## LaRhSn intermetallic (space group P-62m, No. 189)
r²SCAN results
calculated band gap E_g: 0.00 eV
experiment: band gap = 0 eV (ZrNiAl type, a metal, no gap)